Crystal & Symmetry & Case & Method & Lowest zone-center optical phonon frequency (negative if imaginary) [cm⁻¹] \\
\hline
GaSe & - & sheet, -3% uniaxial strain in its plane, at right angles to a shortest lattice vector & r2SCAN+D3(BJ)-ATM & 57.14 \\
PtNi2 & I4/mmm & - & PBE & 132.8 \\
WMoSe4 & Pmmn & -3% uniaxial strain along [001] & GFN1-xTB (tight binding) & 21.44 \\
YSn3 & Fm-3m & - & r2SCAN & 62.59 \\